Relaxed structures from a DFT study of the aqueous equilibrium [Cd(C4H5O6)(H2O)6]⁺ ⇌ [Cd(C4H4O6)(H2O)5] + H2O + H⁺; ligand, in any protonation state: L-tartrate

They can include metastable forms and fragments. Learned potentials proposed many of the starting structures.

A dissolved species (4 C, 1 Cd, 15 H and 11 O atoms, charge +1, singlet), relaxed in B3LYP-D4 in a continuum of water:
31
pbc="F F F"
Cd -0.91 1.399 0.615
O 0.885 -1.849 1.467
C 1.086 -2.268 0.337
O 0.372 -3.275 -0.139
C 2.137 -1.683 -0.615
O 2.836 -0.619 -0.04
C 1.487 -1.286 -1.97
O 1.006 -2.453 -2.614
C 0.362 -0.261 -1.763
O 0.62 0.672 -0.937
O -0.709 -0.422 -2.383
H 2.853 -2.494 -0.826
H 2.279 -0.805 -2.57
O -0.179 3.618 0.385
O -2.352 1.416 -1.225
O 0.818 0.901 2.118
O -2.479 2.301 2.087
O -1.781 -0.726 1.192
H -0.179 3.894 -0.546
H -1.904 0.734 -1.791
H 0.544 0.977 3.046
H -2.639 1.736 2.861
H -2.387 -0.675 1.948
H 2.237 0.156 -0.075
H 0.159 -2.212 -3.037
H -2.196 3.156 2.451
H -3.229 1.055 -1.018
H -1.034 -1.277 1.497
H 1.017 -0.051 1.979
H 0.743 3.719 0.674
H 0.538 -3.378 -1.111

A dissolved species (4 C, 1 Cd, 13 H and 10 O atoms, charge +1, singlet), relaxed in B3LYP-D4 in a continuum of water:
28
pbc="F F F"
Cd -1.505 -0.725 0.84
O -0.148 -0.874 -1.06
C 0.934 -0.756 -0.404
O 0.976 -0.736 0.849
C 2.22 -0.545 -1.2
O 3.356 -0.541 -0.375
C 2.109 0.773 -2.036
O 1.06 0.709 -2.967
C 1.957 1.99 -1.119
O 0.884 2.428 -0.741
O 3.12 2.517 -0.767
H 2.306 -1.358 -1.939
H 3.053 0.881 -2.587
O -1.523 1.553 0.372
O -1.539 -3.035 1.149
O -1.728 -0.466 3.126
O -3.71 -0.814 0.149
H 3.056 -0.401 0.542
H 0.298 0.266 -2.54
H 2.981 3.263 -0.151
H -1.6 2.104 1.167
H -0.681 1.824 -0.056
H -2.275 -3.331 1.71
H -1.651 -3.513 0.311
H -1.007 0.063 3.506
H -2.543 0.003 3.374
H -4.276 -1.341 0.737
H -4.127 0.063 0.112

A dissolved species (4 C, 1 Cd, 17 H and 12 O atoms, charge +1, singlet), relaxed in B3LYP-D4 in a continuum of water:
34
pbc="F F F"
Cd -0.061 1.727 0.37
O -0.784 -0.312 1.131
C -0.08 -1.36 1.163
O 1.149 -1.428 1.406
C -0.79 -2.682 0.824
O -0.074 -3.783 1.325
C -1.012 -2.819 -0.716
O -1.953 -1.854 -1.129
C 0.293 -2.681 -1.5
O 0.629 -1.674 -2.098
O 1.028 -3.783 -1.46
H -1.797 -2.673 1.267
H -1.396 -3.838 -0.878
O -1.656 0.915 -1.341
O 1.268 0.979 -1.459
O -0.381 2.495 2.637
O 1.118 3.758 -0.059
O -1.918 3.238 0.22
O 1.99 1.117 1.578
H 1.767 3.926 0.644
H -2.418 2.898 -0.541
H 1.832 0.135 1.572
H 1.019 0.056 -1.675
H -0.64 3.429 2.692
H -1.312 1.075 -2.234
H 0.85 -3.49 1.437
H -2.341 -2.124 -1.976
H 0.491 2.448 3.063
H -1.643 4.134 -0.032
H 1.646 3.681 -0.87
H -1.691 -0.065 -1.251
H 2.207 0.941 -1.221
H 2.789 1.256 1.047
H 1.872 -3.642 -1.933

A dissolved species (4 C, 1 Cd, 15 H and 11 O atoms, charge +1, singlet), relaxed in B3LYP-D4 in a continuum of water:
31
pbc="F F F"
Cd -0.847 1.453 0.569
O 0.93 -1.816 1.464
C 1.09 -2.268 0.341
O 0.358 -3.287 -0.08
C 2.11 -1.716 -0.663
O 2.835 -0.642 -0.142
C 1.417 -1.352 -2.006
O 0.906 -2.533 -2.599
C 0.309 -0.31 -1.791
O 0.608 0.649 -1.01
O -0.787 -0.483 -2.361
H 2.814 -2.537 -0.877
H 2.192 -0.896 -2.647
O -0.006 3.597 0.139
O -2.383 1.395 -1.196
O 0.905 0.954 2.048
O -2.297 2.535 2.044
O -1.735 -0.636 1.263
H -0.204 4.228 0.851
H -1.958 0.696 -1.758
H 0.645 1.048 2.979
H -3.184 2.137 2.039
H -2.314 -0.538 2.036
H 2.24 0.137 -0.178
H 0.045 -2.298 -2.998
H -1.996 2.461 2.965
H -3.245 1.037 -0.933
H -0.99 -1.188 1.567
H 1.089 -0.003 1.924
H 0.962 3.595 0.065
H 0.49 -3.419 -1.054

A dissolved species with 12 outer waters (4 C, 1 Cd, 39 H and 23 O atoms, charge +1, singlet), relaxed in B3LYP-D4 in a continuum of water:
67
pbc="F F F"
Cd -0.172 1.379 0.009
O 0.911 -2.247 1.165
C 0.875 -2.659 0.015
O -0.148 -3.376 -0.41
C 1.997 -2.41 -1.009
O 2.945 -1.492 -0.539
C 1.426 -1.992 -2.392
O 0.634 -3.07 -2.84
C 0.674 -0.645 -2.304
O 1.149 0.18 -1.457
O -0.308 -0.422 -3.039
H 2.496 -3.382 -1.148
H 2.292 -1.828 -3.059
O 1.206 3.201 -0.419
O -1.618 1.68 -1.777
O 1.294 0.474 1.627
O -1.311 2.529 1.687
O -1.539 -0.526 0.597
H 0.872 3.94 0.148
H -1.27 0.989 -2.389
H 0.968 0.752 2.514
H -2.206 2.113 1.739
H -2.265 -0.13 1.134
H 2.525 -0.606 -0.644
H 0.172 -2.916 -3.709
H -0.845 2.294 2.528
H -2.546 1.411 -1.568
H -1.034 -1.105 1.192
H 1.274 -0.505 1.578
H 2.077 2.962 -0.024
H -0.077 -3.502 -1.403
O 4.534 -1.439 1.697
H 3.977 -1.346 2.485
H 3.899 -1.544 0.95
O -3.58 1.042 1.548
H -3.979 1.053 0.644
H -4.307 0.915 2.175
O 5.709 0.976 1.068
H 6.334 1.222 1.766
H 5.349 0.095 1.341
O -3.395 -1.784 -1.108
H -3.894 -2.448 -0.579
H -2.637 -1.507 -0.547
O 2.167 3.837 3.068
H 2.723 3.334 2.419
H 2.782 4.289 3.665
O -2.697 -1.567 -3.782
H -1.865 -1.098 -3.555
H -3.045 -1.81 -2.896
O -4.832 -3.65 0.331
H -5.239 -3.271 1.126
H -4.273 -4.369 0.665
O 0.371 1.902 3.74
H 1.039 2.631 3.679
H 0.212 1.744 4.682
O 3.29 2.276 1.135
H 4.208 1.913 1.093
H 2.714 1.499 1.318
O -0.798 -3.032 -5.104
H -1.63 -2.671 -4.714
H -0.992 -3.956 -5.326
O -4.147 0.824 -1.096
H -4.925 1.066 -1.62
H -4.045 -0.16 -1.178
O 0.185 4.951 1.436
H 0.873 4.687 2.088
H -0.535 4.306 1.58

A dissolved species with 12 outer waters (4 C, 1 Cd, 41 H and 24 O atoms, charge +1, singlet), relaxed in B3LYP-D4 in a continuum of water:
70
pbc="F F F"
Cd -0.999 1.2 1.04
O -1.588 -1.055 1.603
C -0.775 -2.013 1.586
O 0.427 -1.972 1.976
C -1.276 -3.357 1.029
O -0.565 -4.436 1.589
C -1.211 -3.395 -0.532
O -2.065 -2.41 -1.053
C 0.224 -3.229 -1.029
O 0.695 -2.144 -1.369
O 0.907 -4.342 -1.038
H -2.34 -3.465 1.284
H -1.544 -4.404 -0.825
O -2.264 0.308 -0.801
O 0.685 0.396 -0.331
O -2.396 1.942 2.758
O 0.501 3.117 0.991
O -2.219 3.076 -0.043
O 0.559 0.583 2.873
H 1.357 2.869 1.414
H -3.15 2.77 -0.11
H 0.693 -0.362 2.61
H 0.588 -0.529 -0.639
H -2.206 2.905 2.799
H -1.857 0.71 -1.605
H 0.316 -4.102 1.839
H -2.137 -2.512 -2.041
H -2.068 1.57 3.614
H -2.218 3.787 0.625
H 0.696 3.225 0.03
H -2.112 -0.665 -0.851
H 1.604 0.476 -0.006
H 1.417 1.051 2.762
H 1.906 -4.166 -1.199
O -1.47 4.52 2.263
H -0.608 4.211 1.898
H -1.312 5.385 2.667
O 3.415 -3.789 -1.192
H 3.393 -3.207 -0.389
H 3.977 -4.543 -0.953
O 3.498 0.474 0.204
H 3.499 0.689 -0.759
H 3.428 -0.499 0.329
O 2.739 2.092 2.179
H 3.467 2.502 2.669
H 3.142 1.533 1.465
O -0.944 1.528 -2.885
H -0.525 0.735 -3.302
H -1.488 1.931 -3.578
O 3.026 -2.156 0.954
H 2.088 -2.162 1.253
H 3.547 -2.355 1.747
O -4.589 1.615 -0.259
H -5.139 1.728 -1.048
H -3.878 0.983 -0.525
O -2.12 -2.54 -3.736
H -1.385 -1.91 -3.916
H -2.911 -2.129 -4.118
O -1.203 0.768 4.919
H -0.427 0.691 4.312
H -0.922 1.371 5.624
O 1.003 3.127 -1.743
H 1.017 3.982 -2.2
H 0.274 2.612 -2.17
O 3.211 1.489 -2.339
H 2.881 0.856 -2.994
H 2.445 2.082 -2.156
O 0.081 -0.843 -3.77
H 0.78 -0.918 -4.437
H 0.43 -1.28 -2.966
